* otherwise clean GaSb(110) surface, reaction H* + H* → H2(g) (recombinative desorption) at two bonded surface atoms (Ga-H and Sb-H), 1.58 nm² cell: HSE06-D3(BJ)//r2SCAN+rVV10 (remark: not checked against measurements) reaction energy to the separated products 0.04 eV, surface reaction energy excluding product desorption -0.07 eV, desorption energy of the gaseous product 0.11 eV
* the sublimation Mg2(NiPr2)2(tBu)2(s) → Mg2(NiPr2)2(tBu)2(g), molecular crystal, space group P21/c, 4 formula units per primitive cell: rev-vdW-DF2 (remark: this method missed its lab check on differences between like compounds; this functional's sublimation energies depend on the pseudopotentials) static sublimation energy without vibrational contributions 136.5 kJ mol⁻¹, ΔH_subl at 298 K (est., static energy less 2RT) 131.5 kJ mol⁻¹, negative of the intermolecular lattice energy 143.2 kJ mol⁻¹, energy change upon gas-phase geometry optimization of a molecule extracted from the crystal -6.8 kJ mol⁻¹